compound; symmetry; system; functional; remark; shortest wavelength with anomalous dispersion in a waveguide [nm]
Ca₃CdO₄; Pm3̄m; -; MPB, on r²SCAN with the gap of HSE06; -; 719
Ca4TiSn3Si4O20; P-1; -; MPB, on r²SCAN with the gap of HSE06; -; 633
Cd4BeTe5; I-4; gap: G0W0; MPB, on r²SCAN+rVV10 with the gap of G0W0 from r²SCAN; -; 813
Y₃SbO₇; Cmcm; gap: G0W0; MPB, on r²SCAN with the gap of G0W0 from r²SCAN; -; 539
BaAg₂GeS₄; I4̄2m; -; MPB, on r²SCAN+rVV10 with the gap of HSE06; the shortest wavelength that was tried; 839
LaTiTaO₆; Pna2₁; -; MPB, on r²SCAN with the gap of HSE06; -; 647
La₂Be₂O₅; C2/c; -; MPB, on r²SCAN with the gap of HSE06; -; 532
La3Au3Bi4; I-43d; -; MPB, on r²SCAN+rVV10 with the gap of HSE06; the shortest wavelength that was tried; 1786
CuMg₂InSe₄; Pmn2₁; gap: HSE06; MPB, on r²SCAN with the gap of HSE06; -; 1011
La₇Ta₃W₄O₃₀; P1̄; -; MPB, on r²SCAN with the gap of HSE06; -; 580
PbSnO₄; P3₁21; -; MPB, on r²SCAN with the gap of HSE06; -; 1086
CaAl2O4; P21; -; MPB, on r²SCAN with the gap of HSE06; -; 657